DFT results

According to r²SCAN + Boltzmann transport with a constant mean free path, LiLaBi2 in P4/nmm (r2SCAN structure) (remark: not checked against measurements; without dispersion, so weakly bound layers or chains may lie too far apart) has a transverse orbital magnetoresistance Δρ/ρ (averaged over three axes, with field times mean free path at 100 T nm) of 3.1 %, a transverse orbital magnetoresistance Δρ/ρ (averaged over three axes, with field times mean free path at 1000 T nm) of 72 %, a longitudinal orbital magnetoresistance Δρ/ρ (averaged over three axes, with field times mean free path at 100 T nm) of 1.8 % and a longitudinal orbital magnetoresistance Δρ/ρ (averaged over three axes, with field times mean free path at 1000 T nm) of 25 %.

According to PBE0-D3(BJ)/SMD//B3LYP-D4 with no outer waters, C3H3N2⁻ binding to [In(H2O)6]³⁺ in water (giving [In(C3H4N2)(OH)(H2O)4]²⁺ + H2O) (ligand, in any protonation state: imidazole) (remark: the same calculation in ωB97M-V/SMD missed its lab check; the method's mean absolute error on like measurements is 8.8 log units) has a log10 of the binding constant at 25 °C of 25.1.

According to optB88-vdW on rev-vdW-DF2 geometries, an ordered monolayer of the phosphonic acid C8H19O3P (R-PO(OH)2 → RPO3* + H2, R = octyl) on unmodified copper (111) (remark: not checked against measurements; a small difference, which magnifies errors) has a reaction energy per added molecule (on going from 3.64 to 4.55 per nm², negative if favourable) of -3.4 eV.

At the scalar-relativistic LDA level, a neutral Fe atom interacting with a neutral Au atom in vacuum (lowest electronic state found, head-on collision, vs. center-of-mass energy) (remark: not checked against measurements) shows a distance of closest approach (at 1000 eV) of 0.650 Å and a distance of closest approach (at 3000 eV) of 0.4735 Å.

According to HSE06 (partly with r²SCAN force constants) + T-matrix and Boltzmann transport, a vanadium interstitial in Si (defect charge +2, spin moment 3 μB, phonon-electron scattering not included) (remark: the same calculation in r2SCAN missed its lab check on dopants that give free carriers; leaves out scattering by the defect's spin or reorientation) has a threshold defect concentration (lowering the lattice thermal conductivity at 300 K by 10%) of 1.1e+19 cm⁻³ and a threshold defect concentration (lowering the lattice thermal conductivity at 300 K by 50%) of 1.6e+20 cm⁻³.

According to r²SCAN + T-matrix, a Sb(Si) center in zinc-blende SiC (net charge +1 e) (remark: not checked against measurements; the defect's scattering is probably a little low; a weak resonance can come from the cell's size) has a resonant phonon-scattering frequency of 4.9 THz.

At the transition-state theory on optB88-vdW//r²SCAN+rVV10 level, the reaction TaCl5 → TaCl4* + Cl* at a full inhibitor layer of (dimethylamino)trimethylsilane (bound by SiMe3(NMe2) → SiC5H14N* + ½ H2; 2.0 per nm²), less one molecule per cell, on bare Mo(110) slab (in-plane cell area 1.54 nm², pressure of the gas 10 Pa) (remark: not checked against measurements; with estimated vibrations) shows a log10 of the rate constant of the reaction from the adsorbed state in s⁻¹ (400 °C) of 12.7.

According to a collision-limit estimate on r²SCAN-D4//PBE0-D3(BJ), the gas-phase reaction InF3(NCMe) → InF3 + MeCN (NCMe: acetonitrile) (remark: not checked against measurements) has a log10 of an upper bound on the high-pressure rate constant in s⁻¹ (200 °C) of 4.8, a log10 of an upper bound on the high-pressure rate constant in s⁻¹ (300 °C) of 6.9 and a log10 of an upper bound on the high-pressure rate constant in s⁻¹ (400 °C) of 8.4.

At the rev-vdW-DF2 level, dissociation of adsorbed SiFI2 into adsorbed SiI2 and an adsorbed F atom on Si-terminated MnP-type RhSi(011) (axes b < a < c) (remark: not checked against measurements) shows a reaction energy (each species adsorbed separately) of -0.51 eV.

According to transition-state theory on optB88-vdW//r²SCAN+rVV10, tetrakis(tert-butoxo)hafnium adsorbed on a full inhibitor layer of butanethiol (bound by BuSH → C4H9* + S* + ½ H2; 2.7 per nm²), less one molecule per cell, on bare W(110) slab (in-plane cell area 1.48 nm²) (remark: not checked against measurements; with estimated vibrations) has a Arrhenius activation energy of molecular desorption (250 °C) of 1.43 eV, a log10 of the rate constant of molecular desorption in s⁻¹ (150 °C) of 3.7, a log10 of the rate constant of molecular desorption in s⁻¹ (250 °C) of 7.0 and a log10 of the rate constant of molecular desorption in s⁻¹ (350 °C) of 9.2.

According to ωB97X-D3(BJ), the transition state of the gas-phase reaction Ru(EtCp)(dmpd) + SiH(NH2)3 → RuH(dmpd) + Si(NH2)3(cyclo[C(CH2CH3)CHCHCHCH]) (singlet path; second reactant: a molecular model of a hydride on nitride; surface modeled: silicon nitride; dmpd: 2,4-dimethylpentadienyl) (remark: another of the model's groups binds in the highest saddle, which may lie too low) has a Ru-C distance (breaking bond) of 2.34 Å, a Ru-C Mayer bond order (breaking bond) of 0.67, a Si-H distance (breaking bond) of 1.65 Å, a Si-H Mayer bond order (breaking bond) of 0.52, a Ru-H distance (forming bond) of 1.71 Å and a Ru-H Mayer bond order (forming bond) of 0.41.

At the vdW-DF2 level, Sn(NMe2)4 adsorbed on bare Rh(111) (coverage 1.01 per nm², reacted: split into SnC6H18N3 (on Rh) and C2H6N (on Rh), 1 Sn-N bond opened) (remark: the same calculation in r2SCAN+rVV10 missed its lab check; other products may be lower) shows a reactive adsorption energy from the gas (negative if exothermic) of -3.24 eV.